DFT results

Ni9Pt2Ge [P4/mmm] | DFT (r2SCAN) | net magnetization 0.5 μB/atom